First-principles data

## rock-salt InAs (space group Fm-3m)
DFT-LDA results
computed electronic band gap: 0.0 eV
experimental value: InAs (cubic, F-43m): band gap = 0.36 eV (300 K)

## intermetallic TaPd₆Zn (space group P4/mmm, tetragonal), P = 9 GPa
HSE12s results
computed electronic band gap: 0.0 eV

## Zn2CdO3 (space group Cmc21)
HSE results
computed electronic band gap: 1.9 eV

## cesium strontium phosphide CsSrP (space group P4/nmm, tetragonal), at the lattice parameters of CsCaP
HSE results
computed electronic band gap: 2.2 eV